Computed values

Compound & System & Functional & Remark & Minimum segregation energy over all sites, relative to a substitutional site in bulk NiSi (negative if bound) [eV] \\
\hline
Al substitution for Ni at the (110) TB in MnP-type NiSi & solute concentration at the boundary of 1 atom/0.68 nm² & r²SCAN & not checked against measurements & -0.66 \\